{"formula": "FeCo2In4", "sg": "#139", "xc": "GGA-PBEsol", "remark": "doubtful", "c13 [GPa]": 82.98, "c33 [GPa]": 174.2, "c44 [GPa]": 76.10, "maximum local spin moment [Bohr magnetons]": 1.638, "Poisson's ratio from the Hill-averaged bulk and shear moduli": 0.267, "polycrystalline longitudinal sound velocity [km s⁻¹]": 4.635}
{"formula": "HfTeCl2", "sg": "#160", "xc": "rev-vdW-DF2", "c13 [GPa]": 41.71, "c33 [GPa]": 94.18, "c44 [GPa]": 34.74, "Poisson's ratio from the Hill-averaged bulk and shear moduli": 0.368, "polycrystalline longitudinal sound velocity [km s⁻¹]": 3.801, "transverse elastic wave velocity in the polycrystal [km s⁻¹]": 1.739}
{"formula": "YNiGe2", "sg": "R-3m", "xc": "GGA-PBEsol", "c13 [GPa]": 72.54, "c33 [GPa]": 145.4, "c44 [GPa]": 68.50, "ħω_p (directional average) [eV]": 4.353, "intraband plasma energy for polarisation parallel to the basal plane [eV]": 4.304, "c-axis Drude plasma frequency [eV]": 4.448}
{"formula": "ordered RhZn0.5Mg0.5", "sg": "#123", "xc": "GGA-PBEsol", "c13 [GPa]": 121.0, "c33 [GPa]": 212.9, "c44 [GPa]": 97.88, "ħω_p (directional average) [eV]": 6.515, "intraband plasma energy for polarisation parallel to the basal plane [eV]": 6.789, "c-axis Drude plasma frequency [eV]": 5.927}
{"formula": "LaNiCu2", "sg": "#166", "xc": "GGA-PBEsol", "c13 [GPa]": 55.86, "c33 [GPa]": 134.3, "c44 [GPa]": 12.39, "ħω_p (directional average) [eV]": 4.085, "intraband plasma energy for polarisation parallel to the basal plane [eV]": 4.491, "c-axis Drude plasma frequency [eV]": 3.117}
{"formula": "Hf2VSe4Te2", "sg": "P3m1", "xc": "rVV10", "c13 [GPa]": 13.30, "c33 [GPa]": 42.81, "c44 [GPa]": 11.61, "maximum local spin moment [Bohr magnetons]": 1.387, "Poisson's ratio from the Hill-averaged bulk and shear moduli": 0.262}
{"formula": "VPtTe4", "sg": "#164", "xc": "rVV10", "c13 [GPa]": 30.16, "c33 [GPa]": 52.76, "c44 [GPa]": 19.39, "maximum local spin moment [Bohr magnetons]": 1.792, "Poisson's ratio from the Hill-averaged bulk and shear moduli": 0.340}
{"formula": "Mg2AgGaTe4", "sg": "#121", "xc": "GGA-PBEsol", "c13 [GPa]": 35.49, "c33 [GPa]": 52.79, "c44 [GPa]": 17.82, "Poisson's ratio from the Hill-averaged bulk and shear moduli": 0.351, "polycrystalline longitudinal sound velocity [km s⁻¹]": 3.517, "transverse elastic wave velocity in the polycrystal [km s⁻¹]": 1.685}
{"formula": "InGa2Al2P5", "sg": "#160", "xc": "GGA-PBEsol", "c13 [GPa]": 42.87, "c33 [GPa]": 162.2, "c44 [GPa]": 39.11, "Poisson's ratio from the Hill-averaged bulk and shear moduli": 0.268, "Vickers hardness predicted by an empirical model [GPa]": 6.728, "polycrystalline longitudinal sound velocity [km s⁻¹]": 6.231}
{"formula": "TiAuZn2", "sg": "#123", "xc": "GGA-PBEsol", "c13 [GPa]": 109.6, "c33 [GPa]": 159.6, "c44 [GPa]": 71.23, "Poisson's ratio from the Hill-averaged bulk and shear moduli": 0.356}
{"formula": "HfTiNbZn", "sg": "#99", "xc": "GGA-PBEsol", "c13 [GPa]": 100.4, "c33 [GPa]": 144.7, "c44 [GPa]": 60.54, "ħω_p (directional average) [eV]": 4.798, "intraband plasma energy for polarisation parallel to the basal plane [eV]": 5.305, "c-axis Drude plasma frequency [eV]": 3.573}
{"formula": "mercuric hexafluorosilicate (HgSiF6)", "sg": "#148", "xc": "PBEsol+D3", "c13 [GPa]": 43.85, "c33 [GPa]": 96.77, "c44 [GPa]": 30.82, "Poisson's ratio from the Hill-averaged bulk and shear moduli": 0.336, "polycrystalline longitudinal sound velocity [km s⁻¹]": 3.868, "transverse elastic wave velocity in the polycrystal [km s⁻¹]": 1.922}
{"formula": "Nb2RuAg", "sg": "#123", "xc": "HISS", "c13 [GPa]": 170.3, "c33 [GPa]": 339.7, "c44 [GPa]": 124.5, "Poisson's ratio from the Hill-averaged bulk and shear moduli": 0.341, "polycrystalline longitudinal sound velocity [km s⁻¹]": 5.605, "transverse elastic wave velocity in the polycrystal [km s⁻¹]": 2.751}
{"formula": "Cd4ZnS4Se", "sg": "#160", "xc": "GGA-PBEsol", "c13 [GPa]": 43.49, "c33 [GPa]": 102.2, "c44 [GPa]": 16.39, "Poisson's ratio from the Hill-averaged bulk and shear moduli": 0.360, "polycrystalline longitudinal sound velocity [km s⁻¹]": 4.203, "transverse elastic wave velocity in the polycrystal [km s⁻¹]": 1.968}
{"formula": "ordered Sr0.5Ca0.5S", "sg": "#166", "xc": "GGA-PBEsol", "c13 [GPa]": 37.51, "c33 [GPa]": 97.16, "c44 [GPa]": 46.06, "Poisson's ratio from the Hill-averaged bulk and shear moduli": 0.231, "polycrystalline longitudinal sound velocity [km s⁻¹]": 5.742, "transverse elastic wave velocity in the polycrystal [km s⁻¹]": 3.398}
{"formula": "MgSc2N", "sg": "#166", "xc": "HSE", "c13 [GPa]": 22.37, "c33 [GPa]": 165.5, "c44 [GPa]": 41.35, "Poisson's ratio from the Hill-averaged bulk and shear moduli": 0.218, "polycrystalline longitudinal sound velocity [km s⁻¹]": 7.277, "transverse elastic wave velocity in the polycrystal [km s⁻¹]": 4.369}
{"formula": "BiGaO2S", "sg": "#99", "xc": "BEEF-vdW", "c13 [GPa]": 47.64, "c33 [GPa]": 127.8, "c44 [GPa]": 25.17, "Poisson's ratio from the Hill-averaged bulk and shear moduli": 0.312, "polycrystalline longitudinal sound velocity [km s⁻¹]": 4.573, "transverse elastic wave velocity in the polycrystal [km s⁻¹]": 2.390}
{"formula": "BaSr2I6", "sg": "#166", "xc": "rVV10", "c13 [GPa]": 10.91, "c33 [GPa]": 17.74, "c44 [GPa]": 6.83, "Poisson's ratio from the Hill-averaged bulk and shear moduli": 0.315}
{"formula": "Zn2GeSiN4", "sg": "#121", "xc": "GGA-PBEsol", "c13 [GPa]": 149.2, "c33 [GPa]": 295.7, "c44 [GPa]": 139.9, "Poisson's ratio from the Hill-averaged bulk and shear moduli": 0.272, "polycrystalline longitudinal sound velocity [km s⁻¹]": 7.838, "transverse elastic wave velocity in the polycrystal [km s⁻¹]": 4.384}
{"formula": "B5N4As", "sg": "I-4", "xc": "r²SCAN", "c13 [GPa]": 143.2, "c33 [GPa]": 603.1, "c44 [GPa]": 317.6, "Poisson's ratio from the Hill-averaged bulk and shear moduli": 0.140, "Vickers hardness predicted by an empirical model [GPa]": 41.92, "polycrystalline longitudinal sound velocity [km s⁻¹]": 12.54}
{"formula": "ZrSn3S8", "sg": "R-3m", "xc": "GGA-PBEsol", "c13 [GPa]": 18.21, "c33 [GPa]": 77.48, "c44 [GPa]": 21.37, "Poisson's ratio from the Hill-averaged bulk and shear moduli": 0.241, "polycrystalline longitudinal sound velocity [km s⁻¹]": 4.122, "transverse elastic wave velocity in the polycrystal [km s⁻¹]": 2.407}
{"formula": "ScYPt2", "sg": "P4/mmm", "xc": "GGA-PBEsol", "c13 [GPa]": 114.8, "c33 [GPa]": 193.1, "c44 [GPa]": 45.82, "ħω_p (directional average) [eV]": 6.468, "intraband plasma energy for polarisation parallel to the basal plane [eV]": 6.496, "c-axis Drude plasma frequency [eV]": 6.413}
{"formula": "ordered ZnS0.4Te0.6", "sg": "#119", "xc": "GGA-PBEsol", "c13 [GPa]": 47.71, "c33 [GPa]": 77.73, "c44 [GPa]": 35.21, "Poisson's ratio from the Hill-averaged bulk and shear moduli": 0.304, "polycrystalline longitudinal sound velocity [km s⁻¹]": 4.231, "transverse elastic wave velocity in the polycrystal [km s⁻¹]": 2.246}
{"formula": "TlInRuH6", "sg": "P312", "xc": "GGA-PBEsol", "c13 [GPa]": 18.93, "c33 [GPa]": 52.47, "c44 [GPa]": 15.46, "Poisson's ratio from the Hill-averaged bulk and shear moduli": 0.317, "polycrystalline longitudinal sound velocity [km s⁻¹]": 3.327, "transverse elastic wave velocity in the polycrystal [km s⁻¹]": 1.723}